1. H3CdSI3 [P1, no. 1]: HSE06+D3 atomic volume 30 A^3/atom
2. Zn2NI [Pnma, no. 62]: PBEsol atomic volume 19 A^3/atom
3. Sc2ZrNiCu2Al2Ga [Amm2]: HSE06 atomic volume 16 A^3/atom
4. Mo2CoNiGe2 [Pmc21, no. 26]: PET-OMat-S (machine-learned potential) atomic volume 14 A^3/atom